{"compound": "La2Y2O4TeSe", "space_group": "Amm2", "method": "r2SCAN0", "remark": "doubtful: it includes the strain energy of another functional's geometry", "mixing energy relative to LaYO₂Te and LaYO₂Se in the I4mm structure [meV per atom]": 6.997}